Computed values

| Compound | Space group | Case | Functional | Remark | Result |
|---|---|---|---|---|---|
| orthorhombic CdF4Zn(010) | Cmmm, No. 65 | 14.0 Å film | r2SCAN | - | E_vac − E_VBM 8.4 eV |
| Hg2ZnTe3 | - | (010) film, about 13 Å thick ({110} on the underlying cubic axes), with Se for the outermost Te | HSE06@PBE | - | electron affinity χ 4.2 eV |
| rhombohedral Al2Se3 | R3, No. 146 | neutral missing Al atom (VAl) (3-fold site), 30-atom cell, Al-rich | AM05 | doubtful: it includes the strain energy of another functional's geometry | defect formation enthalpy ΔH_f 1.8 eV |
| trigonal In2SSe | P3m1, No. 156 | two-dimensional crystal, 3 layers | GLLB-SC | - | electron band mass 0.19 m₀ |
| tetragonal Al9Nb3Ti4 | P4/mmm, No. 123 | neutral missing Nb atom (VNb) (site 2 of 2), 32-atom cell | PBEsol | - | mean density of states in a window of roughly ±0.4 eV centred on E_F 0.668 states/eV per atom |
| In3GaO6 | R3 | Sn substituting for In (site 3 of 3), 1 in 12 | PET-OMat-S (machine-learned potential) | - | substitutional energy 0.3 eV |
| rhombohedral C4NbZr3 | R-3m, No. 166 | - | r2SCAN+rVV10 | - | mean density of states in a window of roughly ±0.4 eV centred on E_F 0.224 states/eV per atom |
| monoclinic O8Ti3Zr | Pm, No. 6 | neutral missing O atom (VO) (site 8 of 8), 24-atom cell | PBEsol | - | calculated largest energy gap near the Fermi level 2.852 eV; calculated energy gap between occupied and unoccupied states 0.297 eV |
| half-Heusler PdSnZr(110) | - | 6.7 Å film | MACE-MPA-0+D3(BJ) (machine-learned potential) | - | specific surface energy 1.9 J/m^2 |
| hexagonal NNaSn | P63mc, No. 186 | Sb-for-Sn substitution (SbSn), 12.5% Sb | r2SCAN | - | a-axis length 3.333 angstrom; average distance from the dopant site to its 3 nearest neighbors 2.154 angstrom; ΔV/V (per-atom volumes) 0.168 % |
| monoclinic GeSi3TiZr(100) | C2, No. 5 | 6.6 Å film | PET-OMat-S (machine-learned potential) | - | specific surface energy 1.5 J/m^2 |
| WPb2 | P6222 | (0001) surface, 10.2 Å film | PBE | - | work function Φ 4.2 eV |
| orthorhombic B4Mo(110) | Immm, No. 71 | 10.2 Å film | PBE | - | mean NN distance 1.833 angstrom; separation of the film's two opposite outermost atomic planes 8.223 angstrom; minimum atomic pair distance r_min 1.677 angstrom |
| monoclinic In2N7Sc4Y | Cm, No. 8 | - | PBEsol | - | a-axis length 14.11 angstrom; unit-cell parameter b 3.253 angstrom; c 7.902 angstrom |
| Ru2CoAl3 | Cmmm | - | r2SCAN | - | volume 13 Å^3/atom |
| hexagonal MnSb | P63/mmc, No. 194 | Ni-for-Mn substitution (NiMn), 1 in 16 | PET-OMat-S (machine-learned potential) | - | substitutional energy -0.3 eV |